{"formula": "SrLa2IrO6", "sg": "P2_1/c", "xc": "r2SCAN meta-GGA", "elastic constant (C44) [GPa]": 41.3, "elastic constant (C55) [GPa]": 29.3, "elastic constant (C66) [GPa]": 63.5, "elastic constant (C15) [GPa]": 4.5, "elastic constant (C25) [GPa]": -15.1, "elastic constant (C35) [GPa]": -2.8}
{"formula": "thiospinel MnCr2S4", "xc": "r2SCAN meta-GGA", "elastic constant (C11) [GPa]": 125, "elastic constant (C12) [GPa]": 69.9, "elastic constant (C44) [GPa]": 45.2}
{"formula": "TiNb3Mo4", "sg": "Pmmm", "xc": "r2SCAN meta-GGA", "elastic constant (C44) [GPa]": 94.0, "elastic constant (C55) [GPa]": 43.0, "elastic constant (C66) [GPa]": 32.5}
{"formula": "Sc8Ge3PS4", "sg": "R-3m", "xc": "r2SCAN meta-GGA", "elastic constant (C11) [GPa]": 160, "elastic constant (C12) [GPa]": 49.7, "elastic constant (C13) [GPa]": 56.4, "elastic constant (C33) [GPa]": 158, "elastic constant (C44) [GPa]": 73.9, "elastic constant (C14) [GPa]": -13.7}
{"formula": "Mn6Ge2CN", "sg": "P-4m2", "xc": "r2SCAN meta-GGA", "elastic constant (C11) [GPa]": 228, "elastic constant (C12) [GPa]": 35.1, "elastic constant (C13) [GPa]": 45.8, "elastic constant (C33) [GPa]": 234, "elastic constant (C44) [GPa]": 51.7, "elastic constant (C66) [GPa]": 43.4}
{"formula": "SrNi2Ti2O7", "sg": "Fmm2", "xc": "r2SCAN+U", "elastic constant (C44) [GPa]": 87.6, "elastic constant (C55) [GPa]": 30.8, "elastic constant (C66) [GPa]": 91.7}
{"formula": "CrGeON", "sg": "Pmc2_1", "xc": "r2SCAN meta-GGA", "elastic constant (C11) [GPa]": 245, "elastic constant (C12) [GPa]": 31.1, "elastic constant (C13) [GPa]": 2.0, "elastic constant (C22) [GPa]": 60.3, "elastic constant (C23) [GPa]": -1.9, "elastic constant (C33) [GPa]": 84.3}
{"formula": "SrCuTaS4", "sg": "P21/m", "xc": "r2SCAN+rVV10", "elastic constant (C44) [GPa]": 7.0, "elastic constant (C55) [GPa]": 26.2, "elastic constant (C66) [GPa]": 2.3, "elastic constant (C15) [GPa]": -0.7, "elastic constant (C25) [GPa]": -5.3, "elastic constant (C35) [GPa]": 15.3}
{"formula": "Y2PdCu3", "sg": "Pmm2", "xc": "r2SCAN meta-GGA", "elastic constant (C11) [GPa]": 104, "elastic constant (C12) [GPa]": 65.4, "elastic constant (C13) [GPa]": 63.4, "elastic constant (C22) [GPa]": 138, "elastic constant (C23) [GPa]": 114, "elastic constant (C33) [GPa]": 142}
{"formula": "V2IrB2", "sg": "Pnnm", "xc": "r2SCAN meta-GGA", "elastic constant (C11) [GPa]": 530, "elastic constant (C12) [GPa]": 140, "elastic constant (C13) [GPa]": 256, "elastic constant (C22) [GPa]": 585, "elastic constant (C23) [GPa]": 253, "elastic constant (C33) [GPa]": 314}
{"formula": "Rb2Te5", "sg": "C2/m", "xc": "r2SCAN+rVV10", "elastic constant (C44) [GPa]": 6.7, "elastic constant (C55) [GPa]": 13.9, "elastic constant (C66) [GPa]": 14.3, "elastic constant (C15) [GPa]": -5.1, "elastic constant (C25) [GPa]": -5.4, "elastic constant (C35) [GPa]": 4.3}
{"formula": "BaP4O11", "sg": "P21/c", "xc": "r2SCAN meta-GGA", "elastic constant (C46) [GPa]": 1.5}
{"formula": "Y6PdZn", "sg": "I4/mmm", "xc": "r2SCAN meta-GGA", "elastic constant (C11) [GPa]": 80.3, "elastic constant (C12) [GPa]": 38.6, "elastic constant (C13) [GPa]": 38.4, "elastic constant (C33) [GPa]": 70.2, "elastic constant (C44) [GPa]": 34.9, "elastic constant (C66) [GPa]": 33.9}
{"formula": "V3GaAl", "sg": "C2/m", "xc": "r2SCAN meta-GGA", "elastic constant (C44) [GPa]": 42.5, "elastic constant (C55) [GPa]": 80.2, "elastic constant (C66) [GPa]": 102, "elastic constant (C15) [GPa]": 8.3, "elastic constant (C25) [GPa]": -20.5, "elastic constant (C35) [GPa]": -16.5}
{"formula": "BaMgIn11", "sg": "C2/m", "xc": "r2SCAN meta-GGA", "elastic constant (C46) [GPa]": -0.6}
{"formula": "MgTi2Si4O12", "sg": "P1", "xc": "r2SCAN+U", "elastic constant (C24) [GPa]": 16.6, "elastic constant (C25) [GPa]": -16.3, "elastic constant (C26) [GPa]": -6.1, "elastic constant (C34) [GPa]": 8.2, "elastic constant (C35) [GPa]": 0.1, "elastic constant (C36) [GPa]": -9.3}
{"formula": "Ag4Al7", "sg": "C2/m", "xc": "r2SCAN meta-GGA", "elastic constant (C46) [GPa]": -1.4}
{"formula": "Sr3Pd7Si2", "sg": "R-3m", "xc": "r2SCAN meta-GGA", "elastic constant (C11) [GPa]": 121, "elastic constant (C12) [GPa]": 58.4, "elastic constant (C13) [GPa]": 69.7, "elastic constant (C33) [GPa]": 160, "elastic constant (C44) [GPa]": 32.0, "elastic constant (C14) [GPa]": 8.5}
{"formula": "KSr(BH4)3", "sg": "Pna21", "xc": "r2SCAN meta-GGA", "elastic constant (C11) [GPa]": 27.5, "elastic constant (C12) [GPa]": 6.9, "elastic constant (C13) [GPa]": 9.3, "elastic constant (C22) [GPa]": 22.3, "elastic constant (C23) [GPa]": 9.9, "elastic constant (C33) [GPa]": 29.0}
{"formula": "La2Pd12Si7", "sg": "P-3", "xc": "r2SCAN meta-GGA", "elastic constant (C15) [GPa]": -0.6}
{"formula": "IrPdSb", "sg": "P2_1/m", "xc": "r2SCAN meta-GGA", "elastic constant (C46) [GPa]": 0.1}
{"formula": "TaTeCl9", "sg": "P-1", "xc": "r2SCAN+rVV10", "elastic constant (C44) [GPa]": 10.6, "elastic constant (C55) [GPa]": 5.7, "elastic constant (C66) [GPa]": 7.0, "elastic constant (C14) [GPa]": 0.5, "elastic constant (C15) [GPa]": 1.0, "elastic constant (C16) [GPa]": 1.6}
{"formula": "MgHfZr2N4", "sg": "P2/m", "xc": "r2SCAN meta-GGA", "elastic constant (C44) [GPa]": 171, "elastic constant (C55) [GPa]": 165, "elastic constant (C66) [GPa]": 166, "elastic constant (C15) [GPa]": -12.8, "elastic constant (C25) [GPa]": 7.2, "elastic constant (C35) [GPa]": -4.6}
{"formula": "ZrSiSb2", "sg": "Pm", "xc": "r2SCAN meta-GGA", "elastic constant (C46) [GPa]": -6.8}
{"formula": "Sr6ZnIn", "sg": "I4/mmm", "xc": "r2SCAN meta-GGA", "elastic constant (C11) [GPa]": 32.9, "elastic constant (C12) [GPa]": 10.2, "elastic constant (C13) [GPa]": 11.5, "elastic constant (C33) [GPa]": 27.7, "elastic constant (C44) [GPa]": 12.7, "elastic constant (C66) [GPa]": 17.5}
{"formula": "YSc3P4", "sg": "Cmmm", "xc": "r2SCAN meta-GGA", "elastic constant (C44) [GPa]": 55.0, "elastic constant (C55) [GPa]": 91.1, "elastic constant (C66) [GPa]": 55.2}
{"formula": "Y2ScPt2In3", "sg": "Amm2", "xc": "r2SCAN meta-GGA", "elastic constant (C44) [GPa]": 34.5, "elastic constant (C55) [GPa]": 51.2, "elastic constant (C66) [GPa]": 53.9}
{"formula": "La3Ru2Sn7", "sg": "Cmmm", "xc": "r2SCAN meta-GGA", "elastic constant (C44) [GPa]": 28.8, "elastic constant (C55) [GPa]": 40.4, "elastic constant (C66) [GPa]": 26.0}
{"formula": "CaGeSe2", "sg": "Pm", "xc": "r2SCAN+rVV10", "elastic constant (C11) [GPa]": 75.5, "elastic constant (C12) [GPa]": 38.8, "elastic constant (C13) [GPa]": 9.3, "elastic constant (C22) [GPa]": 94.4, "elastic constant (C23) [GPa]": 11.5, "elastic constant (C33) [GPa]": 105}
{"formula": "PdIr5S8", "sg": "F-43m", "xc": "r2SCAN meta-GGA", "elastic constant (C11) [GPa]": 185, "elastic constant (C12) [GPa]": 134, "elastic constant (C44) [GPa]": 36.4}
{"formula": "Ba3InAs3", "sg": "Pnma", "xc": "r2SCAN+rVV10", "elastic constant (C11) [GPa]": 53.0, "elastic constant (C12) [GPa]": 26.8, "elastic constant (C13) [GPa]": 21.1, "elastic constant (C22) [GPa]": 73.9, "elastic constant (C23) [GPa]": 20.8, "elastic constant (C33) [GPa]": 52.4}
{"formula": "YScW2N6", "sg": "C2/c", "xc": "r2SCAN meta-GGA", "elastic constant (C46) [GPa]": -14.5}